At the MACE-MPA-0 (machine-learned potential) level, PtCu in Pm-3m shows a formation energy of -0.11 eV/atom.
At the LDA level, SnGe$_2$S$_3$ in No. 156 shows a lowest optical phonon at the zone centre (negative if imaginary) of 60.13 cm⁻¹.
At the rev-vdW-DF2 level, GeBi3SbS7 in P3m1 shows a mean electron effective mass of 0.22 m_e.
At the PBE+D3(BJ) level, ordered In$_{0.75}$Ga$_{0.25}$Se in No. 6 (uniaxially strained by -1.2% along [100]) shows a volume of 27.9 Å³/atom.
According to PBEsol, ZrMoN$_2$ in No. 164 (P$\bar{3}$m1 configuration, 62% heteroatomic pairs) has a formation energy of -1.05 eV/atom.
In the lab, ZnO (P63mc) shows a band gap of 3.2 eV (bulk). According to BLYP, rock salt zinc(II) oxide in No. 225 has a calculated band gap of 0.70 eV.
At the LDA level, A15 vanadium-gallium shows a density of states within about 0.2 eV of the Fermi level of 1.837 states/eV per atom.
At the r2SCAN level, WTiO$_4$ in No. 119 ((001) in-plane biaxial strain of -1.5%) shows a strain normal to the (001) plane of 0.621 %.